{"compound": "TiO2", "space_group": "I4/m, tetragonal", "system": "Hf at the Ti position, 1 of 12 replaced", "method": "DFT (PBEsol)", "remark": "doubtful", "substitutional energy [eV]": -0.77}
{"compound": "ordered Sb2S1.5Se1.5", "space_group": "Pm, monoclinic", "system": "Te at the Se position (site 5 of 6), 1 of 12 replaced", "method": "PBE+D3(BJ)", "substitutional energy [eV]": 0.45}
{"compound": "ordered ScIn0.5Ga0.5O3", "space_group": "R3, rhombohedral", "system": "Zn at the Ga position, 1 of 4 replaced", "method": "DFT (PBEsol)", "substitutional energy [eV]": 3.08}
{"compound": "Zr2NbN3", "space_group": "P-3m1", "system": "B substituting for N (next to 6 Zr), 1 in 12", "method": "MACE-MPA-0 (machine-learned potential)", "substitutional energy [eV]": 1.69}
{"compound": "ordered Sc0.5Ga0.5N", "space_group": "R-3m, rhombohedral", "system": "O at the N position, 1 of 14 replaced", "method": "DFT (PBE)", "substitutional energy [eV]": -2.16}
{"compound": "Ti4C3N", "space_group": "R-3m, rhombohedral", "system": "Cl at the N position, 1 of 4 replaced", "method": "DFT (PBEsol)", "remark": "doubtful: it includes the strain energy of another functional's geometry", "substitutional energy [eV]": 3.41}
{"compound": "GeSSe", "space_group": "C2, monoclinic", "system": "Si at the Ge position, 1 of 12 replaced", "method": "PET-OMat-S (machine-learned potential)", "substitutional energy [eV]": -0.73}
{"compound": "ZrTiSe2S2", "space_group": "P3m1", "system": "Br substituting for S (site 3 of 4), 1 in 12", "method": "SevenNet-0 (machine-learned potential)", "remark": "doubtful: it includes the strain energy of another functional's geometry", "substitutional energy [eV]": -0.39}
{"compound": "Sn2SiGe3", "space_group": "P3m1, trigonal", "system": "In at the Sn position (next to 3 Ge and 1 Si), 1 of 8 replaced", "method": "DFT (PBEsol)", "substitutional energy [eV]": 0.34}
{"compound": "Fe2As", "space_group": "P4/nmm", "system": "Pt substituting for Fe (12-fold site), 1 in 16", "method": "vdW-DF-cx", "remark": "doubtful: it includes the strain energy of another functional's geometry", "substitutional energy [eV]": 0.31}
{"compound": "ordered Ga0.5Al0.5N", "space_group": "P3m1, trigonal", "system": "O at the N position (next to 3 Al and 1 Ga), 1 of 18 replaced", "method": "SevenNet-0+D3(BJ) (machine-learned potential)", "substitutional energy [eV]": -1.73}
{"compound": "Si8C7Ge", "space_group": "Pm", "system": "Ga substituting for Si (site 1 of 8), 1 in 16", "method": "DFT-LDA", "remark": "doubtful: it includes the strain energy of another functional's geometry", "substitutional energy [eV]": -0.05}